Computed values

| formula | symmetry | case | theory | remark | isotropic ⁸⁹Y hyperfine coupling a [MHz] | axial ⁸⁹Y hyperfine coupling b (A∥ = a + 2b) [MHz] |
|---|---|---|---|---|---|---|
| alpha-Al2O3 | R-3c | Y on Al's site next to a vacancy of O, charge +1, spin 1/2, about C1 symmetry, nucleus: Y with 9 O at 2.07 to 3.04 Å, part of the defect, 3.06 Å from the atom with the most spin | PBEsol on HSE06 geometries | the isotropic part lacks core polarization | -133 | -12.3 |
| cubic Y$_2$O$_3$ | - | Al-vacancy pair (AlY–VO), charge -1, spin 1/2, on the Y site with 6 O at a mean 2.28 Å, about C1 symmetry, nucleus: Y with 5 O at 2.18 to 2.34 Å, 4.12 Å from the atom with the most spin | DD-PBE0 on HSE06 geometries | hardly checked against measurements for such a metal; the orbital term is left out, and may be large; the isotropic part lacks core polarization | -76.8 | -5.59 |
| monoclinic HfO2 | P21/c | Ta on Hf's site next to Y on Hf's site, charge +1, spin 1/2, about C1 symmetry, nucleus: Y with 7 O at 2.16 to 2.37 Å, part of the defect, 2.37 Å from the atom with the most spin | HSE06 hybrid DFT | the isotropic part lacks core polarization | 2.53 | -0.25 |